DFT results

formula & space group & system & functional & calculated band gap [eV] \\
\hline
Sr2LaWO6 & C2/m, #12 & +1% (001) biaxial strain & r2SCAN & 0.00 \\